{"compound": "potassium lanthanum cerium sulfide (K4LaCe3S8)", "space_group": "R-3m, #166", "method": "r2SCAN+rVV10", "Js [T]": 0.078}
{"compound": "magnesium gallium germanide (MgGa2Ge2)", "space_group": "P-3m1, #164", "method": "r²SCAN", "n(Ga 4s) per atom summed over filled states": 1.1, "barycentre of the filled part of the Ga 4s band referenced to the Fermi energy [eV]": -6.91, "n(Ga 4p) per atom summed over filled states": 1.9, "barycentre of the filled part of the Ga 4p band referenced to the Fermi energy [eV]": -4.99, "n(Ge 4s) per atom summed over filled states": 1.4, "barycentre of the filled part of the Ge 4s band referenced to the Fermi energy [eV]": -8.70}